Simulation summary

Formula  Case  Theory  Remark  Zr 3d binding energy relative to gas-phase ZrF4 (solid referenced to the Fermi level, gas to the vacuum level) [eV]
Hf0.5Zr0.5O2 (orthorhombic) between TiN(111) contacts  Zr atom (bonded to 7 O at 2.02 to 2.41 Å; 4.0 Å from the defect's centre; 2.7 Å into the orthorhombic Hf0.5Zr0.5O2 from the electrode's outer plane that the polarization points towards) at Cl on O's site (1.6 Å into the orthorhombic Hf0.5Zr0.5O2 from the electrode's outer plane that the polarization points towards) in a stack  LAK ΔSCF on r2SCAN geometries  atoms' shifts narrowly missed their lab check; one small model of the interface; includes a wider rearrangement of the stack; atoms move off their sites; the stack's own moments are left out; a final state screened by an electron from the metal, up to 1 eV under the poorly screened one; the oxide's binding energies are probably too high  -9.15